Simulation summary

At the binary-encounter-Bethe (BEB) theory on G0W0 levels//ωB97X-D3(BJ) level, gaseous SiCl(OEt) (name: chloro(ethoxo)silicon) (remark: not checked against measurements) shows a total electron-impact ionization cross section at 10 eV of 0.0353 Å², a total electron-impact ionization cross section at 12 eV of 0.456 Å², a total electron-impact ionization cross section at 15 eV of 2.01 Å², a total electron-impact ionization cross section at 20 eV of 5.21 Å², a total electron-impact ionization cross section at 30 eV of 9.73 Å² and a total electron-impact ionization cross section at 50 eV of 13.3 Å².

According to binary-encounter-Bethe (BEB) theory on Hartree-Fock orbitals with an ωB97M-V threshold, gaseous RhS2 (name: rhodium disulfide) (remark: not checked against measurements; its ionization threshold is unsure; Hartree-Fock's electronic state differs from DFT's, so it's rougher; a ground state's spin is unsure; a species has a lower, rearranged form) has a total electron-impact ionization cross section at 10 eV of 0.202 Å².

At the binary-encounter-Bethe (BEB) theory on G0W0 levels//ωB97X-D3(BJ) level, gaseous BMe (name: methylboron) (remark: not checked against measurements) shows a total electron-impact ionization cross section at 10 eV of 0.223 Å², a total electron-impact ionization cross section at 12 eV of 0.627 Å², a total electron-impact ionization cross section at 15 eV of 1.13 Å², a total electron-impact ionization cross section at 20 eV of 2.38 Å², a total electron-impact ionization cross section at 30 eV of 4.07 Å² and a total electron-impact ionization cross section at 50 eV of 5.29 Å².

According to binary-encounter-Bethe (BEB) theory on G0W0 levels//ωB97X-D3(BJ), gaseous InI3 (name: indium triiodide) (remark: not checked against measurements) has a total electron-impact ionization cross section at 10 eV of 0.0195 Å², a total electron-impact ionization cross section at 12 eV of 2.31 Å², a total electron-impact ionization cross section at 15 eV of 6.37 Å², a total electron-impact ionization cross section at 20 eV of 11.4 Å², a total electron-impact ionization cross section at 30 eV of 17.0 Å² and a total electron-impact ionization cross section at 50 eV of 20.2 Å².

According to binary-encounter-Bethe (BEB) theory on G0W0 levels//ωB97X-D3(BJ), gaseous 1,3,5-C6H3F3 (name: 1,3,5-trifluorobenzene) (remark: not checked against measurements) has a total electron-impact ionization cross section at 10 eV of 0.0339 Å², a total electron-impact ionization cross section at 12 eV of 0.506 Å², a total electron-impact ionization cross section at 15 eV of 1.38 Å², a total electron-impact ionization cross section at 20 eV of 3.69 Å², a total electron-impact ionization cross section at 30 eV of 8.24 Å² and a total electron-impact ionization cross section at 50 eV of 12.8 Å².

According to binary-encounter-Bethe (BEB) theory on G0W0 levels//ωB97X-D3(BJ), gaseous FeH(CO) (name: carbonylhydridoiron) (remark: not checked against measurements) has a total electron-impact ionization cross section at 10 eV of 0.193 Å², a total electron-impact ionization cross section at 12 eV of 0.741 Å², a total electron-impact ionization cross section at 15 eV of 1.59 Å², a total electron-impact ionization cross section at 20 eV of 3.03 Å², a total electron-impact ionization cross section at 30 eV of 5.18 Å² and a total electron-impact ionization cross section at 50 eV of 7.03 Å².

According to binary-encounter-Bethe (BEB) theory on G0W0 levels//ωB97X-D3(BJ), gaseous TaCl4(NiPr2) (name: tetrachloro(diisopropylamido)tantalum) (remark: not checked against measurements) has a total electron-impact ionization cross section at 10 eV of 0.0609 Å², a total electron-impact ionization cross section at 12 eV of 0.960 Å², a total electron-impact ionization cross section at 15 eV of 5.13 Å², a total electron-impact ionization cross section at 20 eV of 14.0 Å², a total electron-impact ionization cross section at 30 eV of 26.3 Å² and a total electron-impact ionization cross section at 50 eV of 36.0 Å².

At the binary-encounter-Bethe (BEB) theory on G0W0 levels//ωB97X-D3(BJ) level, gaseous CuO (name: copper monoxide) (remark: not checked against measurements) shows a total electron-impact ionization cross section at 10 eV of 0.0374 Å², a total electron-impact ionization cross section at 12 eV of 0.310 Å², a total electron-impact ionization cross section at 15 eV of 0.986 Å², a total electron-impact ionization cross section at 20 eV of 1.99 Å², a total electron-impact ionization cross section at 30 eV of 3.36 Å² and a total electron-impact ionization cross section at 50 eV of 4.79 Å².

At the binary-encounter-Bethe (BEB) theory on G0W0 levels//ωB97X-D3(BJ) level, gaseous InCl2(dmp) (name: dichloro(3-dimethylaminopropyl)indium) (remark: not checked against measurements) shows a total electron-impact ionization cross section at 10 eV of 0.0656 Å², a total electron-impact ionization cross section at 12 eV of 1.09 Å², a total electron-impact ionization cross section at 15 eV of 4.18 Å², a total electron-impact ionization cross section at 20 eV of 10.2 Å², a total electron-impact ionization cross section at 30 eV of 18.9 Å² and a total electron-impact ionization cross section at 50 eV of 26.1 Å².

According to binary-encounter-Bethe (BEB) theory on G0W0 levels//ωB97X-D3(BJ), gaseous CoMe(CO)4 (name: tetracarbonyl(methyl)cobalt) (remark: not checked against measurements) has a total electron-impact ionization cross section at 10 eV of 0.228 Å², a total electron-impact ionization cross section at 12 eV of 0.800 Å², a total electron-impact ionization cross section at 15 eV of 1.76 Å², a total electron-impact ionization cross section at 20 eV of 4.85 Å², a total electron-impact ionization cross section at 30 eV of 10.6 Å² and a total electron-impact ionization cross section at 50 eV of 16.2 Å².

According to binary-encounter-Bethe (BEB) theory on G0W0 levels//ωB97X-D3(BJ), gaseous GeHI2 (name: diiodogermyl radical) (remark: not checked against measurements) has a total electron-impact ionization cross section at 10 eV of 0.264 Å², a total electron-impact ionization cross section at 12 eV of 1.96 Å², a total electron-impact ionization cross section at 15 eV of 5.12 Å², a total electron-impact ionization cross section at 20 eV of 9.08 Å², a total electron-impact ionization cross section at 30 eV of 13.5 Å² and a total electron-impact ionization cross section at 50 eV of 15.6 Å².

According to binary-encounter-Bethe (BEB) theory on G0W0 levels//ωB97X-D3(BJ), gaseous SnH3(NH2) (name: amidotrihydridotin) (remark: not checked against measurements) has a total electron-impact ionization cross section at 10 eV of 0.0270 Å², a total electron-impact ionization cross section at 12 eV of 0.298 Å², a total electron-impact ionization cross section at 15 eV of 1.55 Å², a total electron-impact ionization cross section at 20 eV of 3.60 Å², a total electron-impact ionization cross section at 30 eV of 6.25 Å² and a total electron-impact ionization cross section at 50 eV of 8.00 Å².

According to binary-encounter-Bethe (BEB) theory on G0W0 levels//ωB97X-D3(BJ), gaseous RuCl (name: ruthenium monochloride) (remark: not checked against measurements) has a total electron-impact ionization cross section at 10 eV of 0.421 Å², a total electron-impact ionization cross section at 12 eV of 1.46 Å², a total electron-impact ionization cross section at 15 eV of 3.41 Å², a total electron-impact ionization cross section at 20 eV of 5.91 Å², a total electron-impact ionization cross section at 30 eV of 8.81 Å² and a total electron-impact ionization cross section at 50 eV of 10.8 Å².

According to binary-encounter-Bethe (BEB) theory on Hartree-Fock orbitals with an ωB97M-V threshold, gaseous InMe2(CF3) (name: dimethyl(trifluoromethyl)indium) (remark: not checked against measurements) has a total electron-impact ionization cross section at 10 eV of 0.0165 Å².

According to binary-encounter-Bethe (BEB) theory on G0W0 levels//ωB97X-D3(BJ), gaseous AlCl2(NEtMe) (name: dichloro(ethylmethylamido)aluminium) (remark: not checked against measurements) has a total electron-impact ionization cross section at 10 eV of 0.127 Å², a total electron-impact ionization cross section at 12 eV of 0.437 Å², a total electron-impact ionization cross section at 15 eV of 2.58 Å², a total electron-impact ionization cross section at 20 eV of 7.45 Å², a total electron-impact ionization cross section at 30 eV of 14.2 Å² and a total electron-impact ionization cross section at 50 eV of 19.5 Å².

According to binary-encounter-Bethe (BEB) theory on G0W0 levels//ωB97X-D3(BJ), gaseous SiCl2(NCO) (name: dichloro(isocyanato)silicon) (remark: not checked against measurements) has a total electron-impact ionization cross section at 10 eV of 0.0631 Å², a total electron-impact ionization cross section at 12 eV of 0.264 Å², a total electron-impact ionization cross section at 15 eV of 1.59 Å², a total electron-impact ionization cross section at 20 eV of 4.64 Å², a total electron-impact ionization cross section at 30 eV of 9.13 Å² and a total electron-impact ionization cross section at 50 eV of 13.0 Å².

At the binary-encounter-Bethe (BEB) theory on Hartree-Fock orbitals with an ωB97M-V threshold level, gaseous CrOBr (name: bromooxochromium) (remark: not checked against measurements; its ionization threshold is unsure) shows a total electron-impact ionization cross section at 10 eV of 0.0290 Å² and a total electron-impact ionization cross section at 12 eV of 0.419 Å².

At the binary-encounter-Bethe (BEB) theory on G0W0 levels//ωB97X-D3(BJ) level, gaseous Te(NMe2)(OH) (name: (dimethylamido)(hydroxo)tellurium) (remark: not checked against measurements) shows a total electron-impact ionization cross section at 10 eV of 0.715 Å², a total electron-impact ionization cross section at 12 eV of 1.64 Å², a total electron-impact ionization cross section at 15 eV of 3.37 Å², a total electron-impact ionization cross section at 20 eV of 6.76 Å², a total electron-impact ionization cross section at 30 eV of 11.5 Å² and a total electron-impact ionization cross section at 50 eV of 15.2 Å².

At the binary-encounter-Bethe (BEB) theory on Hartree-Fock orbitals with an ωB97M-V threshold level, gaseous TiH3 (name: titanium trihydride) (remark: not checked against measurements) shows a total electron-impact ionization cross section at 10 eV of 0.0984 Å², a total electron-impact ionization cross section at 12 eV of 0.405 Å², a total electron-impact ionization cross section at 15 eV of 1.43 Å², a total electron-impact ionization cross section at 20 eV of 2.88 Å², a total electron-impact ionization cross section at 30 eV of 4.46 Å² and a total electron-impact ionization cross section at 50 eV of 5.34 Å².

According to binary-encounter-Bethe (BEB) theory on G0W0 levels//ωB97X-D3(BJ), gaseous Os(OH)4 (name: tetrahydroxoosmium) (remark: not checked against measurements; a ground state's spin is unsure) has a total electron-impact ionization cross section at 10 eV of 0.110 Å², a total electron-impact ionization cross section at 12 eV of 0.577 Å², a total electron-impact ionization cross section at 15 eV of 1.97 Å², a total electron-impact ionization cross section at 20 eV of 4.81 Å², a total electron-impact ionization cross section at 30 eV of 8.98 Å² and a total electron-impact ionization cross section at 50 eV of 12.8 Å².

According to binary-encounter-Bethe (BEB) theory on Hartree-Fock orbitals with an ωB97M-V threshold, gaseous AuO (name: gold monoxide) (remark: not checked against measurements) has a total electron-impact ionization cross section at 10 eV of 0.0197 Å² and a total electron-impact ionization cross section at 12 eV of 0.258 Å².

At the binary-encounter-Bethe (BEB) theory on G0W0 levels//ωB97X-D3(BJ) level, gaseous SnH3(NEt2) (name: (diethylamido)trihydridotin) (remark: not checked against measurements) shows a total electron-impact ionization cross section at 10 eV of 0.327 Å², a total electron-impact ionization cross section at 12 eV of 0.839 Å², a total electron-impact ionization cross section at 15 eV of 3.11 Å², a total electron-impact ionization cross section at 20 eV of 7.75 Å², a total electron-impact ionization cross section at 30 eV of 14.2 Å² and a total electron-impact ionization cross section at 50 eV of 19.0 Å².

According to binary-encounter-Bethe (BEB) theory on G0W0 levels//ωB97X-D3(BJ), gaseous Re(OH)4 (name: tetrahydroxorhenium) (remark: not checked against measurements) has a total electron-impact ionization cross section at 10 eV of 0.275 Å², a total electron-impact ionization cross section at 12 eV of 0.727 Å², a total electron-impact ionization cross section at 15 eV of 2.14 Å², a total electron-impact ionization cross section at 20 eV of 4.95 Å², a total electron-impact ionization cross section at 30 eV of 9.03 Å² and a total electron-impact ionization cross section at 50 eV of 12.7 Å².

At the binary-encounter-Bethe (BEB) theory on G0W0 levels//ωB97X-D3(BJ) level, gaseous NbBr3 (name: niobium tribromide) (remark: not checked against measurements) shows a total electron-impact ionization cross section at 10 eV of 0.267 Å², a total electron-impact ionization cross section at 12 eV of 1.07 Å², a total electron-impact ionization cross section at 15 eV of 4.41 Å², a total electron-impact ionization cross section at 20 eV of 9.05 Å², a total electron-impact ionization cross section at 30 eV of 14.3 Å² and a total electron-impact ionization cross section at 50 eV of 17.6 Å².